Computed values

Within hybrid DFT (HSE06), Si_C-C_i in 4H-SiC (4H polytype, charge +1, spin 1/2, on the quasi-cubic site of C, about Cs symmetry, nucleus: C with 4 Si at 1.85 to 1.89 Å, 3.97 Å from the atom with the most spin, mean of 2 alike) (remark: this charge is never the stable one) is found to have an A(¹³C) principal value (smallest in magnitude) of 7.95 MHz, a principal ¹³C hyperfine coupling constant of intermediate magnitude of 8.05 MHz, a principal ¹³C hyperfine coupling constant of largest magnitude of 12.6 MHz and a part of the ¹³C hyperfine constant a_iso due to core-electron spin polarization of -1.28 MHz.